Simulation summary

## ordered AgTe₀.₂₅S₁.₇₅ [P1]
PET-OMat-S (machine-learned potential) results
bulk modulus B0: 21 GPa